Computed values

| Crystal | Symmetry | System | Functional | Calculated E_gap [eV] | experimental value |
|---|---|---|---|---|---|
| KAg3Cl2F4 | Cmmm | - | DFT (PBEsol) | 0.00 | - |
| tetragonal TlHBr2(100) | #140 | 7.3 Å thick film | TASK | 4.89 | - |
| rhombohedral Sr3Ni3Ga4(11-20) | #160 | 15.4 Å thick film | DFT (PBEsol) | 0.00 | - |
| tetragonal RuIrCu(100) | #129 | 10.7 Å thick film | DFT (PBEsol) | 0.00 | - |
| tetragonal Cd3Zn2SeTe4 | #119 | - | DFT (LDA) | 0.55 | - |
| trigonal NbWMn4 | #164 | - | hybrid DFT (HSE06) | 0.00 | - |
| tetragonal SmCoSb2 | #129 | - | HSE12s | 0.00 | - |
| ScZrFeSiGe | Cm | - | hybrid DFT (HSE06) | 0.00 | - |
| Zr6PdTe2 | P-62m | (10-10) surface, 13.3 Å film | HISS | 0.00 | - |
| orthorhombic LaPtAl | #62 | - | hybrid DFT (HSE06) | 0.00 | - |
| MgZrZnSn | P-1 | - | GAM | 0.00 | - |
| orthorhombic chromium monoboride | - | - | HISS | 0.00 | band gap 0 eV (orthorhombic, Bf type, metallic, no gap) |
| orthorhombic germanium dioxide | #62 | - | HSE12 | 5.61 | GeO2 (rutile, P42/mnm): optical gap 5.35 eV (direct-allowed transition) |
| cubic Pt3In8Ga(111) | #221 | 3.7 Å thick film | hybrid DFT (HSE06) | 0.00 | - |
| tetragonal Co5CuGa4(110) | #123 | 4.0 Å thick film | HSE12s | 0.00 | - |
| SrLa5Au6 | Cmmm | (010) surface, 7.9 Å film | DFT (PBEsol) | 0.00 | - |
| monoclinic TiTa5 | #11 | - | HISS | 0.00 | - |
| hexagonal Fe6AlGaB | #174 | - | PBEsol+DMFT | 0.00 | - |
| orthorhombic In2SnO5 | #63 | - | hybrid DFT (HSE06) | 2.98 | - |
| MgScRhPt | F-43m | (110) surface, 6.7 Å film | hybrid DFT (HSE06) | 0.00 | - |
| orthorhombic In3B2PAs4 | #44 | - | rev-vdW-DF2 | 0.00 | - |
| rhombohedral PtSSe | #166 | two-dimensional crystal, 1 layer thick | r2SCAN+D3(BJ) | 1.79 | - |
| hexagonal nickel dioxide | #186 | two-dimensional crystal, 3L | HSEsol | 2.75 | - |
| Rb2Te5 | C2/m | (001) surface, 5.1 Å film | DFT (r2SCAN) | 0.98 | - |
| orthorhombic YNbN2O | #26 | - | r2SCAN+D3(BJ) | 2.43 | - |
| barium thioaluminate | - | film, in (100) orientation,, ~8 Å thick, indexed on the ordered crystal's axes, outermost S replaced by O | DFT (r2SCAN) | 3.65 | - |
| tetragonal CaPdMnGe2(100) | #119 | 4.1 Å thick film | MS0 | 0.00 | - |
| rhombohedral Ba2AuP(11-20) | #166 | 4.6 Å thick film | r2SCAN+D3(BJ) | 1.38 | - |
| Zr2V3IrGa2 | Imm2 | - | hybrid DFT (HSE06) | 0.00 | - |
| trigonal SrYAu2Zn2(11-20) | #164 | 6.8 Å thick film | vdW-DF2 | 0.00 | - |
| monoclinic CaV3O8(110) | #12 | 9.3 Å thick film | r2SCAN+rVV10 | 0.95 | - |
| monoclinic BeCu2GeS4 | #5 | - | hybrid DFT (HSE06) | 2.24 | - |